r2SCAN+rVV10 predicts that AgCsSb$_{2}$Cl$_{8}$ (P$\bar{1}$) has a mean Bader charge (Cs) of 0.89 e, a mean Bader charge (Ag) of 0.60 e, a mean Bader charge (Sb) of 1.67 e and a mean Bader charge (Cl) of -0.60 e. r2SCAN meta-GGA predicts that ZnAu$_{4}$Pd$_{4}$ (I4/mmm) has an interband ε2 (3 eV) of 11 and an interband ε2 (5 eV) of 5.2. r2SCAN meta-GGA gives PdCoBa$_{2}$N (P4/mmm) an interband ε2 (3 eV) of 9.9 and an interband ε2 (5 eV) of 3.8. r2SCAN+rVV10 gives CuSm2CsSe4 (Cmcm) a mean Bader basin volume (Cs) of 34.0 Å³, a mean Bader basin volume (Sm) of 18.8 Å³, a mean Bader basin volume (Cu) of 14.8 Å³ and a mean Bader basin volume (Se) of 34.1 Å³. r2SCAN+rVV10 gives Cs5Tc2N6 (C2/c) a distance to the next valence band of its spin of 0.00 eV. r2SCAN meta-GGA gives Ga$_{3}$Ni$_{2}$Zr (P6/mmm) a mean Bader basin volume (Zr) of 15.4 Å³, a mean Bader basin volume (Ni) of 13.5 Å³ and a mean Bader basin volume (Ga) of 14.6 Å³. r2SCAN meta-GGA gives GaRuY$_{4}$ (C2/c) an energy of formation of -0.41 eV/atom. r2SCAN+rVV10 gives CdK$_{2}$Cs$_{2}$Sb$_{2}$ (R$\bar{3}$m) an electrons per atom (filled shells, Cs 5p) of 6.0, a band centre from the valence band top (filled shells, Cs 5p) of -9.43 eV, an electrons per atom (filled shells, K 3p) of 6.0, a band centre from the valence band top (filled shells, K 3p) of -14.83 eV, an electrons per atom (filled shells, Cd 4d) of 10 and a band centre from the valence band top (filled shells, Cd 4d) of -8.66 eV. r2SCAN+rVV10 predicts that SnRb$_{2}$Br$_{2}$Cl$_{4}$ (I4/mmm) has a distance to the next valence band of 0.00 eV. r2SCAN meta-GGA gives Pt$_{2}$Ni$_{3}$Ti$_{4}$ (C2/m) a resistivity times mean free path along worst axis of 28.3 ×10⁻¹⁶ Ω m². r2SCAN meta-GGA predicts that Ta2CrRh (P4/mmm) has a mean Bader charge (Ta) of 0.75 e, a mean Bader charge (Cr) of -0.22 e and a mean Bader charge (Rh) of -1.29 e. r2SCAN meta-GGA predicts that TiPuAgS$_{4}$ (Imma) has a magnetisation of 0.37 T and a spin polarisation at Fermi level of 96 %. r2SCAN meta-GGA predicts that ordered Hf$_{0.5}$Zr$_{1.5}$Sn (P$\bar{4}$m2) has a net moment of 0.00 μB/atom. Measurements on CuBaO2 (Im-3m) find a bulk modulus of 114 GPa. r2SCAN meta-GGA predicts that CuBaO$_{2}$ (P3$_{1}$21) has a bulk modulus of 88 GPa. HSE06 hybrid DFT predicts that FeGaB$_{2}$O$_{6}$ (R$\bar{3}$) has a theoretical band gap of 3.70 eV. r2SCAN meta-GGA gives V$_{4}$Si$_{2}$C (Pbam) a theoretical band gap of 0.00 eV.